First-principles data

Task: estimate the DD-PBE0 on HSE06 geometries result for the Si_Ga-Ca_Ga associate in GaN (charge +1, spin 1/2, about C1 symmetry, nucleus: Ga with 4 N at 1.94 to 1.95 Å, 3.38 Å from the atom with the most spin) (remark: the isotropic part lacks core polarization).
Answer: Fermi contact term for ⁶⁹Ga -12.7 MHz and Ga-69 dipolar hyperfine constant A_dip (A∥ = A_iso + 2A_dip) 0.53 MHz